DFT results

We ran HSE06-D3(BJ)//r²SCAN+rVV10 on the ligand transfer F* + Al(CH3)3 → CH3* + AlF(CH3)2, which hands CH3 to a top Si atom (originally bonded to 3 O and 1 F) on α-cristobalite SiO2(101) with an F coverage of 4.9 nm⁻² (1.63 nm² cell) (remark: not checked against measurements) and found that its adsorption energy before reaction (negative if bound) is -0.49 eV, its energy change of reaction, separated reactants to products after desorption is -0.77 eV, its ΔE from separated reactants to adsorbed products, prior to desorption is -1.41 eV and its desorption energy of the volatile product is 0.64 eV.